An O atom (bonded to 1 In and 2 Ga at 1.85 to 2.31 Å) in amorphous In-Ga-Zn oxide (In:Ga:Zn = 3:2:1) (defect-free, quenched sample 5) was studied in LAK on r2SCAN geometries (remark: such values missed their lab check; a learned potential made the glass; the sign means little, as η is near 1), where its quadrupole coupling C_Q of ¹⁷O equals -3.64 MHz.
A Ga atom (with a share of the trapped electrons; neighbours O at 1.88, 1.90 and 1.91 Å; nearest metal Ga at 2.56 Å; 1.63 Å from the defect) at an O vacancy with one H 2.8 Å away (charge -1; as H on metal; the missing O was bonded to 2 Ga and 2 Zn; the metals nearest to the vacant site are Ga at 1.5 Å, Ga at 1.6 Å, Zn at 2.5 Å, Zn at 2.8 Å and Ga at 3.6 Å) in low-density amorphous structure of InGaZnO4 at 5.24 grams per cubic centimetre was studied in DFT-r2SCAN (remark: such values missed their lab check; a learned potential made the glass; metals trap two of the electrons, and in HSE06 such forms are almost never as stable as charge +1), where its quadrupole coupling C_Q of ⁷¹Ga equals 17.2 MHz and its field-gradient asymmetry η equals 0.29.
Within r2SCAN+rVV10//rev-vdW-DF2, the reaction Ir(CH2CHCH2)2* + H* → Ir(CH2CHCH2)* + CH3CHCH2* on Ir(100) (remark: this method puts whole depositions too far uphill) is found to have a reaction energy (each species adsorbed separately) of 0.41 eV.
Pd_Ge in alpha-germanium selenide was studied in G0W0 from r2SCAN + r2SCAN+rVV10 relaxation energies (remark: less sure for a partly filled d or f shell; a charge may not be stable; not converged with the cell's size; not checked against measurements), where its transition level above valence band (0/-1) equals 0.62 eV and its transition level above valence band (-1/-2) equals 0.81 eV.
an unsaturated bond on a Si atom bonded to three other Si atoms, close to the interface of HfSiO4 on Si(001) (0.6 Å into the Si from interface 1, the upper (001) face of Si against HfSiO4, total charge 0, reaction: Si• + H2S → Si-SH + H) was studied in r2SCAN+rVV10 (remark: one path at one site in one model; a route with other bond changes is lower; the released atom ends up bonded, not free; an end point may not be fully relaxed; more than one step, with one saddle converged; the path dips below its start; not checked against measurements), where its forward barrier equals 0.57 eV.
Within harmonic transition-state theory on r2SCAN+rVV10//rev-vdW-DF2, the reaction Ru(acac)3* + O* → Ru(acac)2* + CH3C(O)2CHC(CH3)O* on Ru(10-15) precovered with 5.9 O per nm² (1.69 nm² cell, acac: acetylacetonate) (remark: the same calculation in rev-vdW-DF2 missed its lab check on clean surfaces' barriers; the layer rearranges into a higher form than its reference, and a lower one may exist; the search may have missed a lower arrangement of the layer; the barrier may be too low, as DFT didn't follow the whole path; DFT didn't follow the whole path; may be too fast, as any rise to the separated fragments isn't counted) is found to have a log10 of the forward rate constant in s⁻¹ (200 °C, per site at unit coverages) of -8.0, a log10 of the forward rate constant in s⁻¹ (300 °C, per site at unit coverages) of -4.5 and a log10 of the forward rate constant in s⁻¹ (400 °C, per site at unit coverages) of -2.0.
Au_Al in wurtzite aluminum nitride in P6_3mc (charge +2, spin 1, about C3v symmetry, nucleus: Al with 4 N at 1.86 to 1.92 Å, 1.92 Å from the atom with the most spin, mean of 3 alike) was studied in DFT-HSE06, where its net spin on the atom (in its Voronoi cell) equals -0.001 electrons, its net s spin on the atom (in its PAW sphere) equals -0.001 electrons, its net p spin on the atom (in its PAW sphere) equals -0.003 electrons and its net d spin on the atom (in its PAW sphere) equals 0.002 electrons.
A surface Hf atom (bonded to 5 O, F and H; 3.4 Å below the adsorbate-free surface's top heavy atom) beside intact adsorbed SiHMe3 on amorphous HfO2 with 6.7 F per nm² (coverage 0.84 per nm²) was studied in PBEsol ΔSCF on r2SCAN+rVV10 geometries (remark: its lab check passed, but had no case like this; one small patch, and a learned potential made the glass; the surface is metastable, as it has a lower form; less sure for a transition metal in a compound), where its core-level Hf 4f7/2 binding-energy shift (relative to the substrate's own line) equals 0.57 eV.
Within RPBE//rev-vdW-DF2, SiH(CH3)3(a) → Si(CH3)3(a) + H(a) on the Ni(111) facet (remark: not checked against measurements) is found to have a reaction energy (each species adsorbed separately) of -0.55 eV.
Within harmonic transition-state theory on r2SCAN+rVV10//rev-vdW-DF2, the reaction Al(CH3CH(CH2)CH3)(CH3O)* → Al(CH3CH(CH2)CH3)* + CH3O* on Al-terminated D023-ZrAl3(110) (remark: the same calculation in rev-vdW-DF2 missed its lab check on barriers) is found to have a log10 of the forward rate constant in s⁻¹ (200 °C) of 5.6, a log10 of the forward rate constant in s⁻¹ (300 °C) of 6.7, a log10 of the forward rate constant in s⁻¹ (400 °C) of 7.6 and a log10 of the backward rate constant in s⁻¹ (300 °C, per site at unit coverages) of 8.4.
Within DFT-HSE06, interstitial O in amorphous In-Ga-Zn oxide (In:Ga:Zn = 1:2:1) (remark: a learned potential made the glass; not checked against measurements; it may sooner change its charge at most sites; a lower hop is often missed) is found to have a standard deviation over sites of the lowest single-hop barrier (charge 0, the O-O bond passes to another pair of O) of 0.26 eV.
Within PBEsol ΔSCF on HSE06 geometries, a Si atom (bonded to 4 O at 1.59 to 1.67 Å; 2.3 Å from the defect's centre; 0.9 Å into the amorphous SiO2 from the interface) at interstitial H (charge +1; 1.7 Å into the amorphous SiO2 from the interface) in a stack of monoclinic HfO2(001) slab supported on non-crystalline SiO2 (remark: atoms' shifts narrowly missed their lab check; one small model of the interface; the frozen core made Si's shifts 12% too large in test molecules) is found to have a core-level Si 2p binding-energy shift (relative to the mean line inside the amorphous SiO2 without the defect) of 0.24 eV, an initial-state part of the Si 2p shift (relative to the mean line inside the amorphous SiO2 without the defect) of 0.59 eV and a final-state (screening) part of the Si 2p shift (relative to the mean line inside the amorphous SiO2 without the defect) of -0.35 eV.
An O atom (neighbours Ga at 1.81 Å (which has 4 O), Ga at 1.83 Å (4 O), Zn at 2.04 Å (4 O); 2.28 Å from the defect) at an O vacancy (charge +2; the missing O was bonded to 1 Ga and 3 Zn; nearest metals Zn at 2.0 Å, Zn at 2.3 Å, Zn at 2.5 Å, Ga at 3.2 Å and Ga at 3.2 Å) in amorphous Ga-Zn mixed oxide with a molar Ga-to-Zn ratio of 1:1 (broadening width 1 eV, energies corrected to reproduce the experimental peak in ZnO) was studied in LAK with a full core hole on r2SCAN geometries (remark: not checked against measurements; a learned potential made the glass; includes a lasting rearrangement of the glass), where its peak cross-section of the O K-edge absorption (1st of 5 peaks) equals 0.85 Mb, its peak cross-section of the O K-edge absorption (2nd of 5 peaks) equals 0.88 Mb, its peak cross-section of the O K-edge absorption (3rd of 5 peaks) equals 0.70 Mb, its peak cross-section of the O K-edge absorption (4th of 5 peaks) equals 0.69 Mb and its peak cross-section of the O K-edge absorption (5th of 5 peaks) equals 0.41 Mb.
The O_i–Ti_Ga pair in monoclinic gallium oxide (charge 0, spin 1/2, on the Ga site with 6 O at a mean 2.00 Å, about C1 symmetry, nucleus: Ti with 7 O at 1.92 to 2.22 Å, part of the defect, 1.93 Å from the atom with the most spin) was studied in PBEsol on HSE06 geometries (remark: transition-metal guests' couplings missed their lab check; this charge is never the stable one), where its isotropic ⁴⁷Ti hyperfine coupling a equals 4.38 MHz and its axial ⁴⁷Ti hyperfine coupling b (A∥ = a + 2b) equals -0.35 MHz.
the decomposition of *Mo(CH2CHCH2)4 to *Mo(CH2CHCH2)3 and *CH2CHCH2 on NH-modified Mo(110) (NH coverage 9.1 nm⁻²) (1.75 nm² surface supercell) was studied in RPBE//rev-vdW-DF2 (remark: the layer has a lower arrangement that the search missed; it binds differently on the clean surface), where its energy of the transition state less that on the clean surface, both relative to the gas equals 1.82 eV.
Within DFT-PBEsol, the solute Si on the (111) surface of Al in Fm-3m (unreconstructed, with the B step (close-packed, with a triangular microfacet), on the vicinal (332) surface with terraces 13.1 Å wide, one Si per 8.5 Å of step, with Si in place of a top-layer Al atom in the terrace's middle) is found to have a height above the unrelaxed terrace of -0.15 Å and a shortest Si-Al distance of 2.71 Å.
Within r2SCAN+rVV10, the band of the bend of NH bonded to Ru and Si (mixed with the bend of NH bonded to two Si; rock of CH2 bonded to two C; the lower in wavenumber of 2 such; one mode per cell) at the reacting site after the step N-H* + Ru(EtCp)(dmpd) → N-Ru(EtCp)* + Hdmpd (dmpd = 2,4-dimethylpentadienyl) on β-Si3N4(0001) (NH2: 6.0 nm⁻², NH: 6.0 nm⁻²) (1.5 nm² supercell) (remark: such values missed their lab check in r2SCAN+rVV10; the product may have lower forms) is found to have a harmonic wavenumber of 777 cm-1.
Within RPBE on r2SCAN geometries, one impact of a neutral 75 eV Ar atom on Cl-Si(100)(2×1) with one Si-Cl bond on each dimer atom (normal-incidence trajectory aimed 0.1 Å off the highest atom (Cl), 0.10 Å from Cl at height 1.9 Å above the top and 0.67 Å from top-level Si, slab at 0 K) (remark: not checked against measurements; the slab is thin for this impact; not converged with the k-mesh; a longer run might end differently; one trajectory, not a mean) is found to have a lasting energy change (of the relaxed slab and whatever left it, at rest, over the untouched slab and the free projectile) of 16.06 eV.
Within r2SCAN+rVV10, the etch step (*O)3SiF + Cl2(g) → (*O)2SiClF + *OCl (Cl2 breaking the Si-O back bond) on OH-terminated amorphous SiO2 (4.1 OH nm⁻²) (at the Si atom initially bonded to one F (1.59 Å) and three O (1.60, 1.63, 1.63 Å), 1.63 Å bond cleaved, 1.45 nm² surface cell) (remark: one patch of a glass that a learned potential made; one site of one small amorphous model; the reference surface relaxed to a lower form; the surface is metastable, as it has a lower form) is found to have a length of the new Si-Cl bond in the product of 2.02 Å and a length of the new O-Cl bond in the product of 1.69 Å.
An O atom (bonded to 2 In and 2 Ga at 1.88 to 2.33 Å) in amorphous In-Ga oxide (In:Ga = 1:5) (defect-free, quenched sample 4) was studied in LAK on r2SCAN geometries (remark: such values missed their lab check; a learned potential made the glass; the sign means little, as η is near 1), where its quadrupole coupling C_Q of ¹⁷O equals -2.25 MHz.
the reaction TiCpCl3* → Ti(cyclo[CCHCHCHCH])Cl3* + H* on Al-terminated Al3Ti(110) precovered with 5.0 C2H5 per nm² (1.4 nm² cell) was studied in rev-vdW-DF2 (remark: this method missed its lab check on clean surfaces' barriers; the layer rearranges into a higher form than its reference, and a lower one may exist), where its activation barrier from the adsorbed reactant equals 2.39 eV and its energy of the transition state relative to the gas-phase reactant equals 1.92 eV.
Within DFT (LDA), P42/nmc tetragonal HfO2 containing 12.5% scandium and 6.25% tungsten on the metal sites (fully relaxed, single Hf26Sc4W2O64 SQS) (remark: the same calculation in r2SCAN+rVV10 missed its lab check; the tetragonal cell is distorted, and is tetragonal only on average) is found to have a mean static permittivity (at fixed strain) of 31.0, a lowest principal static permittivity (at fixed strain) of 22.8, a middle principal static permittivity (at fixed strain) of 33.2 and a highest principal static permittivity (at fixed strain) of 37.1.
Within ωB97M-V/SMD//B3LYP-D4, the third transition state in the aqueous cleavage of the Si-O bond of Si(NH2)3-OSiH3 (a cluster model of silicon oxynitride) by HF with HCl (3 further explicit waters, etchant at 1 mol/L, its parts already together, associative path; at this point: H transfer) is found to have a Si-O Wiberg bond order (bond to the leaving group) of 0.58, an intrinsic atomic orbital charge on the central Si of 1.80 e and an intrinsic atomic orbital charge on the leaving O of -1.03 e.
one hydrogen atom introduced into the amorphous W4N structure (one cell, deepest site, neighbors: W (1.87 Å), W (1.87 Å), W (1.94 Å), ZPE excluded) was studied in RPBE on rescaled r2SCAN geometries (remark: not checked against measurements; a learned potential made the glass), where its solution energy at the most stable site (per atom, from H2 gas) equals -0.06 eV.